Calculated properties

LAK on r2SCAN geometries run on Mn-doped SiGe (F-43m, 6.25% of Si sites substituted, 1.5×10²¹ cm⁻³), atomically ordered alloy, neutral dopants on a regular lattice, r2SCAN cell of the dopant-free crystal, SOC off (remark: not checked against measurements; its carriers are neither clearly free nor bound; the valence band edge is ill-defined) finished: mean energy of the minority-spin Mn d level in the conduction band relative to the VBM = 1.94 eV, lower band edge of the minority-spin Mn d states inside the conduction band, above EV = 1.14 eV, top of the minority-spin Mn d level in the conduction band above the valence band edge = 3.60 eV, occupancy f of the Mn-d level in the CB (minority spin) = 0.0 %, percentage of the minority-spin Mn d level in the conduction band residing on the Mn atom = 56 %
r2SCAN on HSE06 geometries run on rutile germania (#136), tungsten on the germanium site (WGe), charge +1, spin 1/2, about D2h symmetry, nucleus: O with 2 Ge at 1.89 to 1.94 Å and 1 W at 1.94 Å, 1.94 Å from the atom with the most spin, mean of 4 alike finished: ¹⁷O CQ = 3.91 MHz, spin-up minus spin-down electron count in the atom's Voronoi cell = 0.032 electrons
r2SCAN+rVV10 run on a-SiO2 (4.1 OH/nm²), band of the Si-O stretch of OH bonded to Si (mixed with the bend of OH bonded to Si; the 3rd highest in wavenumber of 3 such; one mode per cell) at the reacting site after the step O-H* + O-Ru(C5H5)* → (O)2Ru* + CpH (earlier: RuCp2 binds at O-H and loses Cp as CpH), lateral cell size 1.5 nm² (remark: one small patch, and a learned potential made the glass; the product may have lower forms) finished: mean bond length ⟨r⟩ of the stretching bonds = 1.617 Å, Cartesian spring constant between the bonded atoms along the internuclear axis = 28.1 eV/Å², weight of the assigned motion in the band = 51 %
G0W0@ωB97X-D3(BJ)//ωB97X-D3(BJ) run on gaseous BCl2(dmp), name: dichloro(3-dimethylaminopropyl)borane finished: ionization energy of occupied level 1, counted from the highest, degenerate levels grouped = 10.0 eV, ionization energy of occupied level 2, counted from the highest, degenerate levels grouped = 10.2 eV, ionization energy of occupied level 3, counted from the highest, degenerate levels grouped = 10.7 eV, ionization energy of occupied level 4, counted from the highest, degenerate levels grouped = 10.9 eV, ionization energy of occupied level 5, counted from the highest, degenerate levels grouped = 12.1 eV, ionization energy of occupied level 6, counted from the highest, degenerate levels grouped = 12.6 eV